[HSE06] Ba₂TeI₂ (space group R-3m): theoretical minimum direct band gap = 3.74 eV
[r2SCAN+rVV10] CsScSn₂O₆ (space group P-31m): theoretical minimum direct band gap = 3.90 eV
[r2SCAN+rVV10] Na₂ZrO₃ (space group C2/m): theoretical minimum direct band gap = 5.04 eV
[HSE06] LiIn₂PS₂ (space group I-4m2): theoretical minimum direct band gap = 2.16 eV
[HSE06] Sr3CaNb2O9 (space group P-3c1): theoretical minimum direct band gap = 4.80 eV
[HSE06] LuAgCdSe3 (space group Imm2): theoretical minimum direct band gap = 1.61 eV
[HSE06] BaPt3Se4 (space group P4/m): theoretical minimum direct band gap = 2.16 eV
[HSE06] Na₄Ti₄SnO₁₂ (space group P3): theoretical minimum direct band gap = 4.34 eV
[HSE06] CsLuO₂ (space group R-3m): theoretical minimum direct band gap = 4.09 eV
[r²SCAN] SrMgSbH (space group P3m1): theoretical minimum direct band gap = 2.65 eV
[HSE06] KBiTe₂ (space group R-3m): theoretical minimum direct band gap = 1.87 eV, theoretical density = 5.66 g/cm^3
[HSE06] KScTe₂ (space group R-3m): theoretical minimum direct band gap = 2.25 eV, theoretical band gap including spin-orbit coupling = 1.29 eV